{"compound": "Ti₂VZn", "space_group": "Cmmm", "method": "r2SCAN", "volume [Å³/atom]": 15}